GeSbTe3 (R3m)
functional: r2SCAN+rVV10
formation energy: -0.06 eV/atom

brownmillerite-type dicalcium aluminate, wavelength: 193, thickness: 2000, diameter: 80, bias: 5, gap: HSE06, bands: semilocal, electron mobility: 18
functional: AMSET (on r2SCAN's bands)
remark: with an input set by hand
photodiode hole mobility μ_h: 14.7 cm² V⁻¹ s⁻¹

(11-20) In3Sr4Li surface (R-3m)
functional: r2SCAN+rVV10
surface energy γ: 0.66 J m⁻²

MgNiSi2O6 (C2/c)
functional: r2SCAN+U
MFP above which phonons contribute half of κ_L at room temperature from the Boltzmann transport equation with r²SCAN+U: 58.1 nm
r2SCAN+U BTE 4ph share of heat-carrying phonon scattering at room temperature: 4.0 %

Au3Ac (P63/mmc)
functional: r2SCAN
volume per atom: 24.3 A^3/atom

MnY2Si2 (C2/m)
functional: r2SCAN
mass per unit volume: 4.75 g/cm³
ΔE vs. competing phases: -9 meV atom⁻¹
energy of cohesion: 4.94 eV/atom
DOS at E_F: 0.14 per eV per atom

MgCr2O4 (magnesium chromite) (Fd-3m)
functional: r2SCAN+U
G-modulus: 77 GPa
modulus of elasticity: 202 GPa

Li2ThAu4 (I4/mmm)
functional: r2SCAN
calculated VBM–CBM gap: 0.00 eV

Pd7Fe5 (P4/mmm)
functional: r2SCAN
G-modulus: 67 GPa
modulus of elasticity: 179 GPa

Ti4CN3 (I4/mmm), double counting: following, bands: r2scan, kelvin: 600, wavelength: 633
functional: r2SCAN+DMFT at 600 K with no U on the anions, paramagnetic, from the conductivity under 0.5 eV
plasma energy from the DMFT conductivity integrated up to 0.5 eV: 5.93 eV

CdPb3Se4 (R-3m), temperature: 600, bands: hse06, doping: 19
functional: Boltzmann transport with scattering in proportion to the density of states (r2SCAN's bands fitted to HSE06's, with spin-orbit coupling)
n-type Seebeck coefficient S (10¹⁹ cm⁻³, 600 K, DOS-proportional scattering): -159 μV/K
p-type Seebeck coefficient S (10¹⁹ cm⁻³, 600 K, DOS-proportional scattering): 121 μV/K

InCdAsS (R3m)
functional: r2SCANh
total magnetic moment per atom: 0.00 Bohr magnetons per atom

Nb3ZnS6 (P6322)
functional: Meep, on r2SCAN
wire grid polarizer contrast ratio at 365 nm: 23.5 dB
TM transmittance of the wire-grid polarizer at 365 nm: 67 %

Ga2AgLiS4 (I-4)
functional: strained cells' levels (r2SCAN, without spin-orbit coupling)
electron DP constant: 4.7 eV

Ga3Fe2Mn4 (I4/mmm)
functional: r2SCAN
mass per unit volume: 7.36 g/cm³
energy of cohesion: 3.53 eV/atom
DOS at E_F: 0.518 per eV per atom

Al3Zn8Ca3 (Immm)
functional: r2SCAN
total magnetic moment per atom: 0.00 Bohr magnetons per atom

BaU2O7 (I41/amd)
functional: AMSET without the carriers' screening of phonons (r2SCAN's bands fitted to HSE06's, with spin-orbit coupling)
μ_n at 900 K from AMSET: 0.0 cm² V⁻¹ s⁻¹
AMSET power factor at 900 K and optimal electron doping: 0.6 μW/(cm K²)
Seebeck coefficient calculated with AMSET at 900 K and an electron concentration of 10¹⁹ cm⁻³: -657 μV/K
peak dimensionless figure of merit for electron carriers at 900 K with an assumed phonon thermal conductivity κ_ph: 0.06
AMSET electron mobility along the second-best axis at 900 K: 0.0 cm² V⁻¹ s⁻¹
polar optical phonon scattering rate of electrons in the pure crystal at 900 K: 2408.7 per ps

GaVO4 (gallium vanadate) (Cmcm)
functional: r2SCAN
formation energy: -2.33 eV/atom

ordered Ge0.5Si0.5S2 (I-4)
functional: r2SCAN+rVV10 with independent particles and HSE06's gap
Abbe number V_d: 18.0
polarization anisotropy of the absorption onset: 0.04 eV
high-frequency dielectric constant ε_∞ in the independent-particle approximation: 5.45
photovoltaic efficiency limit for an absorber thickness of 500 nm: 0.1 %
α(589 nm): 0.00 per μm

Cu2BeSiTe4 (I-42m)
functional: AMSET without the carriers' screening of phonons (r2SCAN's bands fitted to HSE06's, with spin-orbit coupling)
relative contribution of polar optical phonons to hole scattering in the pure crystal at room temperature: 86 %
AMSET peak σS² along the most favorable axis divided by σS² along the least favorable axis at equal p-type doping and 300 K: 1.1
AMSET best-axis power factor S²σ at optimal hole doping at room temperature: 17.2 μW/(cm K²)
AMSET electrical conductivity at room temperature for a hole concentration of 10¹⁹ cm⁻³: 317 S/cm
μ_h (p = 10¹⁹ cm⁻³, 300 K, AMSET): 198 cm² V⁻¹ s⁻¹

Ni3K2Se4 (Fddd), temperature: 600, bands: hse06, doping: 19
functional: r2SCAN's bands fitted to HSE06's (with spin-orbit coupling)
band gap E_g used in the calculation (HSE06 including spin–orbit interaction, overlap counted as negative): 1.64 eV

ordered Hg0.5Zn0.5Se0.5S0.5 (R3m)
functional: r2SCAN+rVV10
formation energy: -0.53 eV/atom

PdPbF4 (I4/mcm)
functional: optB86b-vdW
total magnetic moment per atom: 0.00 Bohr magnetons per atom

Al5As3S3 (Cm)
functional: the Wannier-Mott model (on r2SCAN's masses and permittivity)
remark: by the Wannier-Mott model
calculated exciton binding energy included in the optical gap: 0.08 eV

Cu4NaS4 (P-3m1)
functional: r2SCAN
calculated VBM–CBM gap: 0.00 eV

LuAgRb2F6 (P21/c)
functional: HSE06
static ε_r: 9.8

A15 HgTi3 (Pm-3n)
functional: r2SCAN, for the best-conducting or the mean polarisation
remark: above a zero of ε1 at 0.20 eV that is too damped to count
lowest plasmon energy (best-conducting or mean polarization): 6.56 eV

SrLi2SiTe4 (I-42m)
functional: r2SCAN+rVV10
G-modulus: 16 GPa
modulus of elasticity: 40 GPa

LaLiF4 (I41/a)
functional: r2SCAN, from the elastic constants
longitudinal sound velocity v_l (polycrystalline average): 4.91 km s⁻¹
S-wave velocity V_S of the polycrystalline aggregate: 2.40 km s⁻¹
Debye characteristic temperature from elastic data: 332 K

TiHoGe (P4/nmm)
functional: r2SCAN
remark: 4f moments left out
total magnetic moment per atom: 0.16 Bohr magnetons per atom

Zn2TaN3 (Cmc21)
functional: r2SCAN with the gap of HSE06, with independent particles
maximum principal long-wavelength index of refraction: 2.49
Wemple–DiDomenico oscillator energy: 7.2 eV

ilmenite cadmium metastannate (R-3), wavelength: 405, thickness: 400, diameter: 20, bias: 0.8, gap: HSE06, bands: semilocal, shift: 0.08
functional: a photodiode's simulation (drift-diffusion from r2SCAN and HSE06, with an input set by hand)
remark: with an input set by hand
photodiode 3 dB bandwidth: 5.63 GHz
quantum efficiency η at λ = 405 nm: 6 %
bandwidth-efficiency product: 0.34 GHz
saturation current density J_sat: 2330.7 A/cm²